Computed values

[r2SCAN+rVV10] triclinic As14 Au2 Te19 [P1, no. 1], middle one of the dopant pairs: minimum distance between the two gold atoms = 4.251 Å
[hybrid DFT (HSE06)] Sc3Ir2Cu [Cmmm], neutral Sc vacancy (14-fold site), 24-atom cell: density of states N(E) averaged over approximately E_F ± 0.4 eV = 0.403 states/eV per atom
[HSE06+D3(BJ)] monoclinic As1 S2 Sb2 [C2/m, no. 12], Al_S (3-fold site), 12.5% Al-doped: density of states N(E) averaged over approximately E_F ± 0.4 eV = 0.152 states/eV per atom
[DFT (LDA)] InAl3As3Sb [Cm], (010) surface, 4.2 Å film (remark: doubtful: it includes the strain energy of another functional's geometry): surface energy γ = 0.64 J/m²
[r2SCAN+SOC] rhombohedral La1 S1 Se1 Y1 [R3m, no. 160], V_Y⁰, 28-atom cell, μ_i = μ_i(pure element): formation energy E_f = 1.79 eV
[LC-ωPBE] monoclinic F5 K1 N2 O2 S1 [P2_1/m, no. 11], Cl_O (2-fold site), on 1 of 8 sublattice sites: calculated gap between the highest occupied and lowest unoccupied levels = 7.768 eV, net μ_spin per cell = 1 μ_B, largest atomic spin magnetic moment = 0.327 μ_B
[SevenNet-0 (machine-learned potential)] Ag4Cu [P4/mmm], (110) surface, 8.1 Å film: surface energy γ = 0.91 J/m²
[DFT (PBEsol)] tetragonal Gd1 Ge1 Sc1 (100) surface [I4/mmm, no. 139], d_slab = 8.4 Å: nearest-neighbor distance averaged over all atoms = 2.860 Å, height difference between the highest and lowest nuclei in the film = 6.865 Å, shortest interatomic distance = 2.721 Å
[DFT (r2SCAN)] monoclinic Ge1 O10 Si1 Sn2 Zn2 [C2, no. 5]: mass density = 5.127 g cm⁻³, nearest-neighbor distance averaged over all atoms = 1.779 Å, unit-cell edge length a = 7.580 Å, cell parameter along the b axis = 8.276 Å, lattice parameter c = 7.439 Å, angle between the a and c axes of the conventional cell = 119.2 degrees
[DFT (LDA)] orthorhombic Co1 Ge2 Zr3 (001) surface [Pnma, no. 62], d_slab = 5.2 Å: density of states N(E) averaged over approximately E_F ± 0.2 eV = 0.843 states/eV per atom
[MS-PBEl] 1T-titanium(IV) selenide [P-3m1, no. 164], Sn_Se, on 1 of 18 sublattice sites: density of states N(E) averaged over approximately E_F ± 0.4 eV = 0.471 states/eV per atom
[HISS] orthorhombic N4 Sc3 Zr1 [Cmmm, no. 65], O_N (next to 4 Sc and 2 Zr), on 1 of 16 sublattice sites: density of states N(E) averaged over approximately E_F ± 0.4 eV = 0.145 states/eV per atom
[DFT (LDA)] ZrBi [P213], neutral N interstitial, 32-atom cell: density of states N(E) averaged over approximately E_F ± 0.4 eV = 0.505 states/eV per atom
[hybrid DFT (HSE06)] monoclinic Fe4 Ga1 Zn1 (100) surface [C2/m, no. 12], d_slab = 14.0 Å: density of states N(E) averaged over approximately E_F ± 0.2 eV = 0.250 states/eV per atom, electron spin polarization in an energy window around E_F = -8.83 %, largest atomic spin magnetic moment = 3.095 μ_B
[r2SCAN-L] tetragonal Sb1 Sc4 Te3 [I4/mmm, no. 139], Sc_i⁰, simulation box of 32 atoms: density of states N(E) averaged over approximately E_F ± 0.4 eV = 0.758 states/eV per atom
[AM05] hexagonal Mn1 Ni3 (0001) surface [P6_3/mmc, no. 194], d_slab = 8.1 Å (remark: doubtful: it includes the strain energy of another functional's geometry): surface energy γ = 2.66 J/m²